Crystal, Case, Theory, Remark, "O 1s binding energy shift without final-state effects, relative to the O average in the defect-free film [eV]", "O 1s binding energy shift in the initial-state approximation, relative to the same atom without the defect [eV]"
am-InGaZnO4, "O atom (bonded to 2 In and 2 Zn; 2.67 Å from the defect) at interstitial H (charge +1; as a hydroxyl; nearest metals Ga at 2.4 Å, Zn at 2.5 Å, Zn at 2.7 Å, Zn at 2.8 Å and Ga at 3.0 Å)", r2SCAN, "not checked against measurements; a learned potential made the glass; without the cell's charged background, about 0.2 eV higher per unit of positive charge; with the core hole its sign may differ", -0.13, 0.11